At the r2SCAN ΔSCF on r2SCAN+rVV10 geometries level, a C atom (in C7H13HfN2; bonded to 3 H and N; one of 2 alike) of the adsorbed product of the step O-Hf(C5H5)(NMe2)2* + NH3 → O-Hf(C5H5)(NH2)(NMe2)* + HNMe2 (earlier: HfCp(NMe2)3 binds at O-H and loses NMe2 as HNMe2) on SiO2(101) (α-cristobalite, single SiOH: 4.9 nm⁻²) (at a coverage of 0.61/nm²) (remark: its lab check passed, but had no case like this; the product may have lower forms) shows a C 1s BE (vs. E_vac of the adsorbate-free surface, one-point calibration to experiment) of 291.20 eV.